Computed values

Q: What does DFT (LDA) give for Mo substituting for Fe in bcc Fe (Im-3m) (1 in 32)?
A: The density of states N(E) averaged over approximately EF ± 0.4 eV is 0.985 states/eV per atom, the spin polarization P close to the Fermi level is 26.74 %, the net spin magnetic moment per cell is 65.99 μB and the highest spin magnetic moment among all atomic sites is 2.362 μB.

Q: What does DFT-PBE give for a neutral Zr-on-Ta antisite in ZrTaC2 (R-3m) (28-atom cell)?
A: The density of states N(E) averaged over approximately EF ± 0.4 eV is 0.270 states/eV per atom.

Task: estimate the DFT-PBEsol result for Pb substituting for Sn (Pb_Sn) (site 3 of 6) in AuCuSn₂ (No. 156) (5.56% Pb).
Answer: density of states N(E) averaged over approximately EF ± 0.4 eV 0.323 states/eV per atom

Q: What does DFT (LDA) give for rutile-type ruthenium dioxide?
A: The density of states N(E) averaged over approximately EF ± 0.4 eV is 0.625 states/eV per atom.

Task: estimate the DFT-r2SCAN result for the (101̄0) surface of α-zirconium (8.3 Å film).
Answer: density of states N(E) averaged over approximately EF ± 0.4 eV 1.650 states/eV per atom

Q: What does WC give for a neutral Pt monovacancy (V_Pt) in fluorite-type PtIn₂ (24-atom cell)?
A: The density of states N(E) averaged over approximately EF ± 0.4 eV is 0.438 states/eV per atom.

Q: What does DFT-PBE give for Na substituting for Zr (Na_Zr) in Zr₂FeCo₃ (No. 166) (12.5% Na)?
A: The density of states N(E) averaged over approximately EF ± 0.4 eV is 1.115 states/eV per atom, the spin polarization P close to the Fermi level is -31.73 %, the net spin magnetic moment per cell is 15.42 μB and the highest spin magnetic moment among all atomic sites is 2.156 μB.

Task: estimate the DFT-r2SCAN result for a neutral B monovacancy (V_B) in AlB2-type titanium diboride (24-atom cell).
Answer: density of states N(E) averaged over approximately EF ± 0.4 eV 0.248 states/eV per atom

Q: What does DFT-PBEsol give for Mn substituting for Cd (Mn_Cd) in NaCdO₂ (No. 166) (25% Mn) (remark: doubtful)?
A: The density of states N(E) averaged over approximately EF ± 0.4 eV is 0.443 states/eV per atom and the spin polarization P close to the Fermi level is 58.16 %.

Q: What does DFT-PBEsol give for a neutral Au-on-Pt antisite in Ba2PtAuAs2 (P-6m2) (24-atom cell)?
A: The density of states N(E) averaged over approximately EF ± 0.4 eV is 0.267 states/eV per atom.

Q: What does DFT-PBEsol give for ScNi₂ (No. 227)?
A: The density of states N(E) averaged over approximately EF ± 0.4 eV is 0.803 states/eV per atom.

Q: What does PBE+D3(BJ) give for a neutral Nb monovacancy (V_Nb) in niobium disulfide (No. 194) (24-atom cell)?
A: The density of states N(E) averaged over approximately EF ± 0.4 eV is 0.612 states/eV per atom.

Q: What does DFT-PBEsol give for P substituting for C (P_C) (site 4 of 5) in Al₄HfZrC₅ (No. 160) (1 in 15)?
A: The density of states N(E) averaged over approximately EF ± 0.4 eV is 0.136 states/eV per atom.

Q: What does DFT (LDA) give for Ta2N (P-31m)?
A: The density of states N(E) averaged over approximately EF ± 0.4 eV is 0.379 states/eV per atom.

Task: estimate the DFT-PBE result for Pb substituting for Ti (Pb_Ti) (site 2 of 2) in ordered Hf₀.₅Ti₀.₅N (No. 10) (1 in 6).
Answer: density of states N(E) averaged over approximately EF ± 0.4 eV 0.384 states/eV per atom

Q: What does r2SCAN+rVV10 give for TaMoS₄ (No. 164)?
A: The density of states N(E) averaged over approximately EF ± 0.4 eV is 0.305 states/eV per atom.

Task: estimate the DFT-PBE result for neutral interstitial As (Asᵢ) in palladium diarsenide (No. 139) (27-atom cell).
Answer: density of states N(E) averaged over approximately EF ± 0.4 eV 0.392 states/eV per atom

Task: estimate the DFT-PBEsol result for Hg substituting for In (site 2 of 3) in Th3In5 (Cmcm) (1 in 20).
Answer: density of states N(E) averaged over approximately EF ± 0.4 eV 0.565 states/eV per atom

Task: estimate the DFT-PBEsol result for Fe substituting for Mo (Fe_Mo) (site 2 of 3) in TiMo₃C₂Si₂ (No. 156) (8.33% Fe).
Answer: density of states N(E) averaged over approximately EF ± 0.4 eV 0.529 states/eV per atom, spin polarization P close to the Fermi level -1.87 %, net spin magnetic moment per cell 1.27 μB and highest spin magnetic moment among all atomic sites 0.973 μB

Task: estimate the DFT-PBE result for CuBiO3 (R-3c).
Answer: density of states N(E) averaged over approximately EF ± 0.4 eV 0.629 states/eV per atom

Q: What does DFT-PBE give for HfZrNb₂O₈ (No. 25)?
A: The density of states N(E) averaged over approximately EF ± 0.4 eV is 0.481 states/eV per atom.

Task: estimate the DFT-PBEsol result for Hf₃Rh₃SiGe₂ (No. 174).
Answer: density of states N(E) averaged over approximately EF ± 0.4 eV 0.552 states/eV per atom

Task: estimate the DFT-PBEsol result for neutral antisite Al on the Ga sublattice (Al_Ga) (site 1 of 6) in Ga₃AlN₃As (No. 156) (48-atom cell).
Answer: density of states N(E) averaged over approximately EF ± 0.4 eV 0.134 states/eV per atom

Q: What does DFT-r2SCAN give for Y₂PBrCl₂ (No. 47) (remark: doubtful)?
A: The density of states N(E) averaged over approximately EF ± 0.4 eV is 0.189 states/eV per atom.

Task: estimate the PBEsol+SOC result for Ga substituting for Si (next to 6 Ti) in TaTi2C2Si (P3m1) (16.7% Ga).
Answer: density of states N(E) averaged over approximately EF ± 0.4 eV 0.342 states/eV per atom

Task: estimate the DFT-r2SCAN result for a neutral N vacancy (site 1 of 3) in Hf3Zr2N5 (C2/m) (30-atom cell).
Answer: density of states N(E) averaged over approximately EF ± 0.4 eV 0.293 states/eV per atom

Task: estimate the DFT-PBE result for a neutral Ca monovacancy (V_Ca) in CaCuO₂ (No. 123) (32-atom cell).
Answer: density of states N(E) averaged over approximately EF ± 0.4 eV 0.329 states/eV per atom

Q: What does DFT-PBEsol give for NbMoW (No. 164)?
A: The density of states N(E) averaged over approximately EF ± 0.4 eV is 0.541 states/eV per atom.

Task: estimate the DFT-PBEsol result for a neutral C vacancy (next to 4 Si) in GeSi2C2Sn (P3m1) (24-atom cell).
Answer: density of states N(E) averaged over approximately EF ± 0.4 eV 0.223 states/eV per atom

Task: estimate the DFT-r2SCAN result for Hf₄CN₂ (No. 67).
Answer: density of states N(E) averaged over approximately EF ± 0.4 eV 0.448 states/eV per atom

Task: estimate the DFT-PBE result for P substituting for Ge (P_Ge) in Si₂CGe (No. 26) (25% P).
Answer: density of states N(E) averaged over approximately EF ± 0.4 eV 0.178 states/eV per atom

Task: estimate the DFT-r2SCAN result for SnGeBi₂Sb₂Te₈ (No. 12).
Answer: density of states N(E) averaged over approximately EF ± 0.4 eV 0.399 states/eV per atom